According to DD-PBE0 on HSE06 geometries, La on Hf's site next to a vacancy of O in HfSiO4 in I41/amd (charge +2, spin 1/2, about C1 symmetry, nucleus: O with 1 Si at 1.65 Å and 2 Hf at 2.16 to 2.28 Å, 2.28 Å from the atom with the most spin) (remark: the defect's images may have set the spin's place) has a ¹⁷O isotropic hyperfine coupling constant of -50.7 MHz, an axial component of the ¹⁷O hyperfine tensor, (A∥ − A$_{iso}$)/2 of -50.4 MHz, a ¹⁷O C$_{Q}$ of 3.73 MHz and a spin density integrated over the atom's Voronoi cell of 0.298 electrons.

At the r2SCAN meta-GGA level, an In atom (bonded to 6 O; 2.63 Å from the defect) at interstitial H (charge +1; as a hydroxyl; nearest metals Zn at 2.5 Å, Ga at 2.6 Å, In at 2.6 Å, Ga at 2.8 Å and Ga at 2.8 Å) in amorphous In-Ga-Zn oxide (In:Ga:Zn = 1:4:1) (remark: not checked against measurements; a learned potential made the glass; includes a lasting rearrangement of the glass; without the cell's charged background, about 0.2 eV higher per unit of positive charge; with the core hole its sign may differ) shows an In 1s BE shift (initial state only) vs. mean In BE of the defect-free film of 0.33 eV and an initial-state In 1s core-level shift (CLS) from the same atom's binding energy in the pristine structure of 0.25 eV.